First-principles data

formula; space group; method; remark; energy of mixing from BeRuSi and BeFeSi in the I4mm structure [meV/atom]
RuFe₃Be₄Si₄; Imm2, orthorhombic; DFT (PBEsol); doubtful: it relaxed to a cell whose proportions differ from the given one's by over 8%; 19.73